First-principles data

IrCp(CO)2 adsorbed on Ir(211) | rev-vdW-DF2 (remark: a pose with a barely broken bond is lower; some starts fell apart, so it may be short-lived) | shortest Ir_ads–Ir_surf distance 2.67 angstrom | shortest C–Ir bond length between adsorbate and surface 2.03 angstrom | longest C-C bond length in the adsorbate 1.52 angstrom | maximum Ir-C bond length within the adsorbate 2.27 angstrom | maximum C-O bond length within the adsorbate 1.18 angstrom